compound	symmetry	case	functional	lattice strain perpendicular to the (0001) planes [%]
AgCu2Sn	P-6m2	-0.8% biaxial strain in the (0001) plane	r²SCAN	0.681